DFT results

r2SCAN predicts that substitutional aluminum on the germanium site (next to 6 Ag and 3 Sc) in trigonal AgGeSc (P31m, #157) (1 out of 18) has a density of states within about 0.4 eV of the Fermi level of 0.229 states/eV per atom.
r2SCAN gives monoclinic As2In8P3Sb3 (Pm, #6) a lattice constant a of 7.597 Å, a lattice constant b of 8.761 Å, a lattice constant c of 7.605 Å and a β of the conventional cell of 109.4 °.
LDA predicts that a (11-20)-oriented surface of rhombohedral As3Ga2In3P2 (R3m, #160) (4.1-Å-thick slab) (remark: doubtful: it includes the strain energy of another functional's geometry) has a surface energy of 0.61 J/m2.
MACE-MPA-0 (machine-learned potential) gives rhombohedral Pd2Pt3 (R-3m, #166) (remark: without LO-TO splitting) a highest zone-center phonon frequency of 189 cm-1.
vdW-DF gives the (100) surface of Sn7S2Se5 (C2/m) (8.4 Å film) an ionization energy of 4.71 eV.
PBEsol predicts that a two-dimensional structure of MoSe2 (molybdenum(IV) selenide) has a mean distance to the nearest neighbour of 2.525 Å, a height between the outermost atoms of 3.727 Å, a lattice constant a of 3.229 Å, a lattice constant b of 5.897 Å and a mean distance from Se to its 3 nearest neighbours of 2.551 Å.
PBEsol+SOC gives the (0001) surface of alpha-Zr (P63/mmc) (12.8 Å film) a density of states within about 0.2 eV of the Fermi level of 1.257 states/eV per atom.
PBEsol gives a (010)-oriented surface of monoclinic N2OSiTi (Cc, #9) (8.7-Å-thick slab) a surface energy of 1.60 J/m2.
HSE06 predicts that trigonal HfPt3Se4Te4 (P3m1, #156) has a computed band gap of 0.17 eV.
PBEsol gives a (11-20)-oriented surface of trigonal GeSi3 (P3m1, #156) (H-passivated thin film, t = 11.7 Å) an ionization energy of 4.53 eV.
MACE-MPA-0 (machine-learned potential) predicts that orthorhombic Al12MoTaWZr (Pmm2, #25) has a shear modulus (Hill average) of 91.16 GPa, a Young's modulus (Hill average) of 227.4 GPa, a highest zone-centre vibration of the computed cell of 385.7 cm⁻¹, an energy of mixing from Ta2WMoAl12 and Zr2WMoAl12 in the Pmmm structure of -3.151 meV/atom, a Poisson's ratio (Hill average) of 0.247 and a longitudinal speed of sound in a polycrystal of 6.774 km/s.
PBE gives a (11-20)-oriented surface of rhombohedral CoCuSi4 (R-3m, #166) (5.8-Å-thick slab) a mean distance to the nearest neighbour of 2.341 Å, a distance between the film's outermost nuclei of 4.072 Å and a shortest distance between two atoms of 2.275 Å.